monoclinic Ge5N8Sn in Pm, neutral nitrogen vacancy defect (site 7 of 8), 28-atom cell, from the pure elements
functional: r2SCAN
remark: doubtful: it includes the strain energy of another functional's geometry
defect formation energy: 2.71 eV

monoclinic AlGa2N3 in Cm, neutral aluminum-on-gallium antisite (site 3 of 4), 24-atom cell, from the pure elements
functional: PBEsol
defect formation energy: -1.79 eV

trigonal AsClTi in P3m1, neutral arsenic vacancy defect, under +1% of biaxial strain in the (0001) plane, 27-atom cell, from the pure elements
functional: SevenNet-l3i5 (machine-learned potential)
remark: doubtful: it includes the strain energy of another functional's geometry
defect formation energy: 0.41 eV

Cl2HfN2Zr, neutral nitrogen vacancy defect (next to 3 Hf and 1 Zr) in a sheet, 24-atom cell, from the pure elements
functional: SevenNet-0 (machine-learned potential)
defect formation energy: 3.70 eV

orthorhombic S3Sn2Te in Ima2, neutral sulfur vacancy defect (site 1 of 2), 24-atom cell, from the pure elements
functional: LAK
remark: doubtful: it includes the strain energy of another functional's geometry
defect formation energy: 1.41 eV

trigonal Al3As2P in P3m1, neutral phosphorus vacancy defect, under +1.2% of biaxial strain in the (0001) plane ({111} on the underlying cubic axes), 24-atom cell, from the pure elements
functional: LAK
remark: doubtful: it includes the strain energy of another functional's geometry
defect formation energy: 4.61 eV

rock-salt tantalum carbide in Fm-3m, neutral tantalum vacancy defect, 32-atom cell, Ta-rich
functional: PBE
remark: doubtful: it includes the strain energy of another functional's geometry
defect formation energy: 3.87 eV

cubic BaMgO6SrTe in F-43m, neutral magnesium vacancy defect, 40-atom cell, from the pure elements
functional: SCAN
remark: doubtful: it includes the strain energy of another functional's geometry
defect formation energy: 9.32 eV

W3MoS8 in Pmm2, neutral S vacancy (site 3 of 4), 24-atom cell, from the pure elements
functional: MACE-MPA-0+D3(BJ) (machine-learned potential)
defect formation energy: 3.48 eV

Cu2ZnPbS4 in I-4, neutral Cu vacancy (site 1 of 2), 32-atom cell, from the pure elements
functional: LDA
remark: doubtful: it includes the strain energy of another functional's geometry
defect formation energy: 1.36 eV

cubic FeCr2O4 (iron chromite) in Fd-3m, neutral iron vacancy defect, 28-atom cell, from the pure elements
functional: revPBE
remark: doubtful: it includes the strain energy of another functional's geometry
defect formation energy: -0.10 eV

SnGeSi2O8 in Cmm2, neutral O vacancy (next to 1 Ge and 2 Si), 24-atom cell, from the pure elements
functional: MACE-MPA-0 (machine-learned potential)
defect formation energy: 4.56 eV